Computed values

tetragonal Li2NiH4 [I4/mmm, #139] by r2SCAN → E_form -0.29 eV/atom
orthorhombic Cr5As3 [Pnma, #62], compare: mixture by PBEsol → V0 (PBEsol) 12.84 Å³/atom, E_f (PBEsol) -0.066 eV/atom, maximum atomic moment m_max at the PBEsol level 1.77 μ_B